Q: What does HSE06 on r²SCAN geometries give for an O atom (bonded to 1 In and 3 Zn; 3.92 Å from the defect) at an O vacancy holding one H (charge -1; as H on metal; the missing O was bonded to 3 In and 1 Zn; nearest metals In at 1.7 Å, In at 2.3 Å, In at 2.5 Å, In at 2.5 Å and Zn at 3.5 Å) in amorphous InZnO_x (In/Zn = 1/1) (remark: such values missed their lab check; a learned potential made the glass; it may ionize in a larger cell; metals trap two of the electrons, and in HSE06 such forms are almost never as stable as charge +1; the sign means little, as η is near 1)?
A: The electric quadrupole coupling constant C_Q of the O-17 nucleus is -2.58 MHz.

Task: estimate the HSE06 on r²SCAN geometries result for an O atom (bonded to 1 In, 1 Ga and 2 Zn at 1.85 to 2.19 Å) in amorphous InGaZnO4 of low density (5.24 g/cm³) (defect-free, quenched sample 5) (remark: such values missed their lab check; a learned potential made the glass).
Answer: electric quadrupole coupling constant C_Q of the O-17 nucleus -2.51 MHz

Q: What does HSE06 on r²SCAN geometries give for an O atom (bonded to 3 In; 2.94 Å from the defect) at an O vacancy (charge 0; the missing O was bonded to 2 In and 1 Ga; nearest metals Ga at 1.7 Å, In at 1.9 Å, In at 2.0 Å, Ga at 3.7 Å and In at 3.7 Å) in amorphous In-Ga oxide (In:Ga = 1:1) (remark: such values missed their lab check; a learned potential made the glass; the structure isn't a minimum in HSE06)?
A: The electric quadrupole coupling constant C_Q of the O-17 nucleus is 4.50 MHz.

Q: What does DFT-r2SCAN give for an O atom (bonded to 1 In and 3 Zn; 2.67 Å from the defect) at interstitial H (charge -1; as H on metal; nearest metals Ga at 1.7 Å, In at 2.1 Å, In at 2.4 Å, Zn at 2.8 Å and In at 3.0 Å) in amorphous In-Ga-Zn oxide (In:Ga:Zn = 1:2:1) (remark: such values missed their lab check; a learned potential made the glass; usually not the lowest form at this charge; includes a lasting rearrangement of the glass)?
A: The electric quadrupole coupling constant C_Q of the O-17 nucleus is 1.66 MHz and the quadrupole asymmetry parameter η is 0.42.

Q: What does LAK on r²SCAN geometries give for an O atom (bonded to 2 In and 2 Zn; 2.87 Å from the defect) at an O vacancy holding two H (charge 0; as two H on metals; the missing O was bonded to 2 In and 2 Zn; nearest metals Zn at 2.0 Å, In at 2.1 Å, In at 2.2 Å, Zn at 2.5 Å and Zn at 3.4 Å) in amorphous 2:1:1 indium-gallium-zinc oxide (remark: such values missed their lab check; a learned potential made the glass)?
A: The electric quadrupole coupling constant C_Q of the O-17 nucleus is -1.66 MHz.

Q: What does DFT-r2SCAN give for an O atom (bonded to 1 In and 2 Ga; 2.89 Å from the defect) at an O vacancy holding one H (charge +1; as H on metal; the missing O was bonded to 2 In and 2 Ga; nearest metals Ga at 1.8 Å, Ga at 2.1 Å, In at 2.5 Å, In at 2.5 Å and Zn at 3.2 Å) in amorphous 4:2:3 indium-gallium-zinc oxide (remark: such values missed their lab check; a learned potential made the glass; the sign means little, as η is near 1)?
A: The electric quadrupole coupling constant C_Q of the O-17 nucleus is 4.13 MHz and the quadrupole asymmetry parameter η is 0.94.

Q: What does LAK on r²SCAN geometries give for an O atom (bonded to 3 In and 1 Zn; 2.70 Å from the defect) at an O vacancy holding one H (charge -1; as H on metal; the missing O was bonded to 2 In and 2 Zn; nearest metals In at 1.6 Å, In at 1.9 Å, In at 2.5 Å, Zn at 2.5 Å and Zn at 2.8 Å) in amorphous In-Ga-Zn oxide (In:Ga:Zn = 5:1:6) (remark: such values missed their lab check; a learned potential made the glass; it may ionize in a larger cell; metals trap two of the electrons, and in HSE06 such forms are almost never as stable as charge +1; includes a lasting rearrangement of the glass)?
A: The electric quadrupole coupling constant C_Q of the O-17 nucleus is 3.02 MHz.

Q: What does LAK on r²SCAN geometries give for an O atom (bonded to 4 Ga; 3.80 Å from the defect) at interstitial H (charge -1; as a hydroxyl; nearest metals Ga at 2.5 Å, Ga at 2.6 Å, Ga at 2.6 Å, Ga at 2.7 Å and Ga at 3.0 Å) in glassy Ga2O3 (remark: such values missed their lab check; a learned potential made the glass; metals trap two of the electrons, and in HSE06 such forms are almost never as stable as charge +1)?
A: The electric quadrupole coupling constant C_Q of the O-17 nucleus is -1.48 MHz.